1. orthorhombic InLiSe₂, light: 450, lifetime: 1, gap: HSE06, bands: semilocal: a photovoltaic cell's simulation (drift-diffusion, with HSE06's gap and AMSET on r2SCAN's bands) cell efficiency under the laser at 450 nm 63.1 %, open-circuit voltage under the laser at 450 nm 2.09 V, short-circuit current per watt under the laser at 450 nm 348 mA/W, fill factor under the laser at 450 nm 87 %
2. HoCrO4 (I41/amd): r2SCAN+U (remark: 4f moments left out) magnetic moment 0.17 μB per atom